Simulation summary

Compound, Space group, System, Method, Remark, Result, measured
monoclinic C26H12Br4GaS14, P21/m, "+1.6% (001) biaxial strain, out-of-plane dimension fixed", HSE03, -, theoretical band gap E_g 0.00 eV, -
Cs2NaMnH6, P-3m1, -, DFT-PBEsol, -, magnetization M 0.20 μB/atom, -
cubic Ba2LaO6Sb, Fm-3m, at the lattice parameters of Ba2DySbO6, DFT-HSE06, -, theoretical direct band gap 6.151 eV, -
rhombohedral C3TaW2Zr, R3m, -, BLYP, -, theoretical band gap E_g 0.00 eV, -
rhombohedral Mo3O8Ta, R-3, -, MS0, -, magnetization M 0.58 μB/atom, -
full-Heusler Co2FeGe, -, -, DFT-PBEsol, doubtful: two programs disagree under PBEsol, mean density of states in a window of roughly ±0.2 eV centred on E_F 1.104 states/eV per atom, -
trigonal HfS6SnTa, P3m1, -, rev-vdW-DF2, -, ΔE_f -1.10 eV/atom, -
rhombohedral AsGa2N, R3m, +1.6% (0001) biaxial strain, PBEsol+SOC, -, mean density of states in a window of roughly ±0.2 eV centred on E_F 0.115 states/eV per atom, -
fcc argon, Fm-3m, -, rVV10, -, electron effective mass 0.53 m₀, "electron mass = 0.5 m_e (solid, from Wannier series of Xe impurity, impurity exciton spectra)"
Ti5Te4, I4/m, "-3% uniaxial strain along [110], other dimensions held", PET-MAD-S 1.6 (machine-learned potential), -, elastic strain energy 8.094 meV atom⁻¹; stress along the uniaxial loading direction (positive for tension) -3.983 GPa, -
tetragonal BaHMgP, P4/nmm, -, DFT-r2SCAN, -, Debye temperature derived from elastic moduli 331.8 K, -
TeO2, Ima2, -, DFT (LDA), -, theoretical band gap E_g 2.72 eV, TeO2 (amorphous): optical gap = 3.44 eV